Computed values

| Crystal | System | Method | Remark | Result |
|---|---|---|---|---|
| gaseous MgH(NH2) | name: amidohydridomagnesium | B2GP-PLYP-D3(BJ)//ωB97X-D3(BJ) | not checked against measurements; the ion is at best metastable | adiabatic electron affinity (AEA) 0.09 eV; anion vertical detachment energy 0.62 eV |
| gaseous CF3CF2CF2CF2CF2 | - | ωB97M-V//ωB97X-D3(BJ) | not checked against measurements | adiabatic electron affinity (AEA) 2.18 eV |